Calculated properties

- MnCoGeO4 (C2/m, No. 12): PBE+U maximum spin magnetic moment on a single atom 4.590 μB
- Cu3Au-type Ni3Pt: WC density of electronic states g(E) within roughly 0.2 eV on either side of the Fermi level 1.625 states/eV per atom, spin polarization P close to the Fermi level -62.58 %, maximum spin magnetic moment on a single atom 0.680 μB
- SiGeO4 (Cmmm, No. 65): HSE06 calculated minimum direct energy gap 4.975 eV
- Ag2CuAl9 (P4/mmm), +1.6% biaxial strain in the (001) plane: PET-OMat-S (machine-learned potential) volume per atom 17 Å³ per atom
- Pt3NiGeSi3 (Pm), +2% uniaxial strain along [001]: r2SCAN+rVV10 density of electronic states g(E) within roughly 0.2 eV on either side of the Fermi level 0.290 states/eV per atom
- YCrGe2 (Cmcm, No. 63): PBEsol a-axis length 4.183 Å, b lattice parameter 16.17 Å, length of lattice vector c 4.536 Å, mass per unit volume 6.194 g/cm3, average nearest-neighbor distance ⟨dNN⟩ 2.545 Å
- W3MoSe8 (Pmm2, No. 25), -1.5% [010] uniaxial strain: PBE+D3(BJ) a-axis length 3.284 Å, b lattice parameter 12.58 Å, length of lattice vector c 5.688 Å, mass per unit volume 9.040 g/cm3, average nearest-neighbor distance ⟨dNN⟩ 2.532 Å, shortest W nearest-neighbour distance 2.528 Å
- Bi2Sb2Se3Te3 (Pm, No. 6): LDA calculated minimum direct energy gap 0.176 eV